Ca2Rh4SnGe3 [P-4m2] / r2SCAN / unscreened Drude ħω_p: 3.69 eV / minimum Drude plasma frequency over polarization directions: 2.47 eV / lowest bulk plasmon energy: 14.64 eV / plasmonic quality factor −ε1/ε2 at 633 nm: 0.59 / solar absorptivity of the opaque material: 39 % / light transmittance τv of a 10 nm layer: 35 %
InCu2Ba [#166] / r2SCAN / unscreened Drude ħω_p: 4.97 eV / minimum Drude plasma frequency over polarization directions: 2.10 eV / lowest bulk plasmon energy: 9.78 eV / plasmonic quality factor −ε1/ε2 at 633 nm: 0.86 / solar absorptivity of the opaque material: 40 % / light transmittance τv of a 10 nm layer: 49 %
BiAu7Ba2 [#115] / r2SCAN / unscreened Drude ħω_p: 3.83 eV / minimum Drude plasma frequency over polarization directions: 2.33 eV / plasmonic quality factor −ε1/ε2 at 633 nm: 0.47 / solar absorptivity of the opaque material: 41 % / light transmittance τv of a 10 nm layer: 35 % / hyperbolic window width: 0.00 eV
SnTe2 [R-3m] / r2SCAN+rVV10 / unscreened Drude ħω_p: 2.73 eV / minimum Drude plasma frequency over polarization directions: 2.47 eV / lowest bulk plasmon energy: 15.62 eV / plasmonic quality factor −ε1/ε2 at 633 nm: 0.00 / solar absorptivity of the opaque material: 50 % / light transmittance τv of a 10 nm layer: 38 %
BaPt2Si [Pnma] / r2SCAN / unscreened Drude ħω_p: 2.32 eV / minimum Drude plasma frequency over polarization directions: 1.79 eV / lowest bulk plasmon energy: 11.97 eV / plasmonic quality factor −ε1/ε2 at 633 nm: 0.04 / solar absorptivity of the opaque material: 48 % / light transmittance τv of a 10 nm layer: 32 %
Rh2AuZn3 [P4/mmm] / r2SCAN / unscreened Drude ħω_p: 5.34 eV / minimum Drude plasma frequency over polarization directions: 4.78 eV / plasmonic quality factor −ε1/ε2 at 633 nm: 0.35 / solar absorptivity of the opaque material: 37 % / light transmittance τv of a 10 nm layer: 26 % / hyperbolic window width: 0.00 eV
PtNiMgSc [#216] / r2SCAN / unscreened Drude ħω_p: 6.28 eV / lowest bulk plasmon energy: 13.40 eV / plasmonic quality factor −ε1/ε2 at 633 nm: 0.67 / solar absorptivity of the opaque material: 33 % / light transmittance τv of a 10 nm layer: 45 % / mean interband ε″ (800–2500 nm): 21
Al8Hf3Y [#160] / r2SCAN / unscreened Drude ħω_p: 2.56 eV / lowest bulk plasmon energy: 16.02 eV / solar absorptivity of the opaque material: 41 % / light transmittance τv of a 10 nm layer: 13 % / hyperbolic window width: 0.00 eV / mean interband ε″ (800–2500 nm): 37